DFT results

Compound; Symmetry; System; experiment; Method; Remark; Result
Bi; P4/nmm; at 1.5 GPa; Bi (phase not stated) at ambient pressure: highest zone-centre phonon 97 cm⁻¹ (single crystal, A1g mode, Raman spectroscopy); PET-OMat-S (machine-learned potential); without LO-TO splitting; highest Γ-point phonon frequency 57 cm-1
InBiSb4Se6Te3; -; sheet, +1.2% biaxial strain in its plane; -; PET-MAD-S 1.6 (machine-learned potential); -; "elastic strain energy 1.961 meV/atom; mean normal membrane stress (tension positive) 0.830 N/m"
Sb₄Se₃SI₄; Pm; +1% axial strain in the [100] direction; -; PBE+D3(BJ); -; "a 8.673 Å; lattice parameter b 4.092 Å; c-axis lattice parameter 10.29 Å; mass per unit volume 5.747 g/cm3; avg. NN distance r_NN 2.790 Å; shortest Se–neighbor distance in the first coordination shell 2.640 Å"
In₆GaAlN₈; Pm; biaxially strained by -1% in the (001) plane; -; SevenNet-l3i5+D3(BJ) (machine-learned potential); -; volume per atom 14 Å^3/atom